First-principles data

Ta8WMo2 (space group C2/m, No. 12) by r2SCAN → R at λ = 450 nm 50 %, R at λ = 550 nm 52 %, R at λ = 633 nm 53 %, R at λ = 650 nm 53 %
CdSb2 (space group I4_122, No. 98) by r2SCAN+rVV10 → band gap pressure coefficient 6.8 meV/GPa, computed volumetric deformation potential of the energy gap -0.24 eV, computed change in the smallest direct energy gap per unit volumetric strain -2.95 eV, K 35.8 GPa
Ti12RhGa3 (space group P4/mmm, No. 123) by r2SCAN → product of resistivity and electron mean free path along the least favourable axis 44.0 ×10⁻¹⁶ Ω m²
Sc3SbO7 (space group Cmcm, No. 63) by r2SCAN → average Bader volume of Sc 8.7 Å³, average Bader volume of Sb 8.6 Å³, average Bader volume of O 13.0 Å³
NiPS4 (space group P-1, No. 2) by r2SCAN+rVV10 → bulk modulus divided by modulus of rigidity 1.77, longitudinal speed of sound 3.45 km s⁻¹, transverse speed of sound 1.96 km s⁻¹, mean sound velocity vm 2.18 km s⁻¹, Debye temperature 224 K, minimum lattice thermal conductivity 0.49 W/mK
Na2InVCl6 (space group P1, No. 1) by r2SCAN+U+rVV10 → spontaneous magnetization 0.092 T
LiNpCl6 (space group R-3) by r2SCAN+rVV10 → volume per atom 25.1 Å3/atom
kappa-Zr9Mo4O3 by r2SCAN → average Bader volume of Zr 17.3 Å³, average Bader volume of Mo 22.0 Å³, average Bader volume of O 10.7 Å³
La3CoRh (space group P2_1/m, No. 11) by r2SCAN → ΔHf -0.31 eV atom⁻¹
SrIrCu2 (space group R-3m, No. 166) by r2SCAN → reflectance trough wavelength 650 nm, reflectivity at the bottom of the spectral dip 47 %
fluorite-type LaH2 (space group Fm-3m) by r2SCAN (remark: metallic, and in good metals electrons carry most of the heat) → electron thermal conductivity ke at 300 K (WF law) 34 W/mK, bulk modulus divided by modulus of rigidity 1.74, longitudinal speed of sound 4.69 km s⁻¹, transverse speed of sound 2.68 km s⁻¹, mean sound velocity vm 2.98 km s⁻¹, Debye temperature 358 K, minimum lattice thermal conductivity 0.91 W/mK; vs experiment: Debye temperature 243 K
ZrOSCl6 (space group P2_1/c, No. 14) by r2SCAN+rVV10 → ΔHf -1.51 eV atom⁻¹